Simulation summary

Sr₃CoNbO₇ (#8) / r²SCAN+U / Nb–O nearest-neighbor distance 1.89 Å / Co–O nearest-neighbor distance 1.94 Å / Sr–O nearest-neighbor distance 2.34 Å
Tl₄Y₃NpSe₈ (#166) / r²SCAN+rVV10 / J_s 0.10 T
LaYBi (Cmcm) / r²SCAN+rVV10 / absolute value of the spin moment μ_S at the La site (SOC included) 0.16 μB / absolute value of the spin moment μ_S at the Y site (SOC included) 0.33 μB / total spin magnetic moment with spin-orbit coupling 0.81 μB per formula unit
Ca₂Pd (#62) / DFT-r2SCAN / enthalpy of formation -0.51 eV/atom
Bi₂Rh₂O₇ (#227) / DFT-r2SCAN / unscreened Drude plasma energy 2.27 eV / energy of the lowest-lying plasmon 8.93 eV / solar absorptance of an opaque sample 70 % / visible light transmission (VLT) through a 10 nm film 77 % / average interband contribution to Im(ε) in the 800–2500 nm range 8.3
praseodymium monoxide (#225) / DFT-r2SCAN / ε_2^inter(0.5 eV) 0.00 / ε_2^inter(0.75 eV) 0.05 / ε_2^inter(1 eV) 0.70 / ε_2^inter(1.25 eV) 1.5 / ε_2^inter(1.5 eV) 1.8 / ε_2^inter(2 eV) 1.7
Ca₂CuIrN₂ (#47) / DFT-r2SCAN / elastic shear modulus 56.1 GPa / Young's modulus 145 GPa / Poisson's coefficient ν 0.29 / density 6.32 g cm⁻³ / hydrostatic bulk modulus 99.6 GPa / universal elastic anisotropy index 3.1
Hf3Zn2 (P4/mmm) / DFT-r2SCAN / Hf 5d orbital occupancy per atom 3.4 / centre of gravity of the occupied Hf 5d states with respect to the Fermi energy -1.82 eV / Zn 3d orbital occupancy per atom 9.9 / centre of gravity of the occupied Zn 3d states with respect to the Fermi energy -7.45 eV